Computed values

## H/Ge(001)-(2×1), reaction Si2H6(g) + H* → Si2H5* + H2(g) (exchange with a surface group; the molecule's Si atom gives one of its own H atoms to the leaving group, and takes the surface's) at a surface Ge atom, lateral cell area of 2.56 nm²
ωB97M-V//r²SCAN+rVV10 with a CCSD(T) cluster correction results
remark: not checked against measurements
activation barrier from the adsorbed state: 2.41 eV
saddle-point energy relative to the separated reactants: 1.91 eV
ΔE‡_rev (adsorbed products): 2.49 eV
effective energy barrier including the desorption step (largest climb from any state to any later state): 2.41 eV

## silicon (100) surface in the 2×1 reconstruction with one hydrogen atom at each end of every dimer, etch step (*Si)2(*SiH)SiH + CF3(g) → (*Si)2(*SiH)Si• + CHF3(g) (CF3• taking H), 1.18 nm² slab model
r²SCAN+rVV10 results
remark: this method missed its lab check on barriers; semilocal DFT tends to lower or remove radicals' barriers
energy barrier from the adsorbed reactants to the transition state: 0.04 eV
relative TS energy (separated reactants = 0): -0.12 eV
ΔE‡_rev (adsorbed products → TS): 1.21 eV
overall Ea (max. rise from any state to a later one, incl. desorption): 0.21 eV